{"compound": "CdZn3S2Te2", "space_group": "R3m", "method": "PET-OMAD-S+D3(BJ) (machine-learned potential)", "mean atomic volume [Å³/atom]": 23.9}